{"compound": "GaP", "system": "(110) film, about 10 Å thick, with As for the outermost P", "method": "PBEsol", "VBM depth below vacuum [eV]": 5.0}
{"compound": "monoclinic ZnP2", "system": "(001) slab, 11.2 Å film", "method": "LDA", "VBM depth below vacuum [eV]": 5.3}